Calculated properties

CdTe (F-43m) at a substitutional In doping level of 9.0×10²⁰ cm⁻³ (Cd-site dopant fraction x = 6.25%), periodic dopant array, charge state q = 0, cell fixed to the undoped r2SCAN+rVV10 lattice, no SOC / HSE06 on r2SCAN geometries (remark: not checked against measurements; its carriers are neither clearly free nor bound) / mean energy of the minority-spin In s level in the conduction band (above the valence band edge) 2.33 eV / bottom of the minority-spin In s level in the conduction band (above the valence band edge) 2.19 eV / top of the minority-spin In s level in the conduction band (above the valence band edge) 2.38 eV / filling of the minority-spin In s level in the conduction band 0.0 % / share on In of the minority-spin In s level in the conduction band 30 %